{"formula": "(Lu, Ta):Hf0.5Zr0.5O2, antipolar orthorhombic Pbca, Lu/(all cations) = 6.25%, Ta/(all cations) = 6.25%", "case": "cell and ions relaxed to zero stress, single Hf14Zr14Lu2Ta2O64 SQS cell", "xc": "r2SCAN+rVV10", "effective coordination number of tantalum": 6.8, "average bond length lav of Ta [angstrom]": 2.052, "effective coordination number of oxygen": 3.4, "average bond length lav of O [angstrom]": 2.135}
{"formula": "rutile-phase TiO2 containing 4 Sc and 4 Ta in place of Ti atoms per 8 formula units", "case": "energetically most favorable arrangement found, stress-free cell (P-421m)", "xc": "r2SCAN+rVV10", "remark": "not checked against measurements", "Ta effective coordination number": 5.9, "maximum displacement d_max of Ta from its ideal site [angstrom]": 0.04, "maximum displacement d_max of O from its ideal site [angstrom]": 0.10}
{"formula": "Hf0.5Zr0.5O2, tetragonal, S.G. P42/nmc, cation sites 3.12% In and 3.12% Ta", "case": "cell and ions relaxed to zero stress, single Hf15Zr15InTaO64 SQS cell", "xc": "r2SCAN+rVV10", "effective coordination number of tantalum": 5.0, "average bond length lav of Ta [angstrom]": 1.970, "effective coordination number of oxygen": 3.2, "average bond length lav of O [angstrom]": 2.137}
{"formula": "KTaO3 crystallized in a perovskite lattice", "case": "stress-free, space group Pm-3m", "xc": "r2SCAN+rVV10", "remark": "not checked against measurements", "Ta effective coordination number": 6, "maximum displacement d_max of Ta from its ideal site [angstrom]": 0.00, "maximum displacement d_max of O from its ideal site [angstrom]": 0.00}